Simulation summary

crystal; symmetry; case; method; result
Fe2Sn; #164; ferromagnetic; MS0; "N(E) within ~0.4 eV of EF 0.571 states/eV per atom; spin polarisation of the electronic states near the Fermi level -27.89 %; maximum local spin moment 2.745 μB"
Se5SnTe3W3; #156; in the VW3Se5Te3 lattice; LDA; N(E) within ~0.4 eV of EF 0.506 states/eV per atom
Ag3AlF8; #21; -; r²SCAN-L; N(E) within ~0.4 eV of EF 0.518 states/eV per atom
AgAu15Sn4; #123; -; r2SCAN; N(E) within ~0.4 eV of EF 0.334 states/eV per atom